formula, space group, expt., functional, remark, calculated band gap Eg [eV]
alpha-Mg3As2, -, band gap 2.6 eV (cubic), G0W0 with spin-orbit coupling, -, 2.46
Ba4CaMgSi8B4O28, "Cm, no. 8", -, PBE0, -, 7.39
Mg2MnNb2O8, "C2/c, no. 15", -, r2SCAN meta-GGA, -, 2.24
La7Ta3W4O30, R3, -, HSE06 hybrid DFT, -, 5.01
ScRhSb, Pnma, -, DFT (PBEsol), -, 0.00
Al2TeSe2, "I41md, no. 109", -, an optimally tuned hybrid with spin-orbit coupling, -, 3.98
PrNi5Sn, "P63/mmc, no. 194", -, r2SCAN meta-GGA, 4f levels left out, 0.00
thiospinel CoRh2S4, Fd-3m, -, r²SCANh, -, 1.31
Ba8Sr8Ti15GeO48, I4mm, -, r²SCANh, -, 3.14
ZrGe2O6, "P-31m, no. 162", -, HSEsol, -, 5.39
Li2Cu3Ga, "R-3m, no. 166", -, r2SCAN meta-GGA, -, 0.00
Mg16Cd7GeTe8Se16, "Pm, no. 6", -, HSEsol, -, 1.80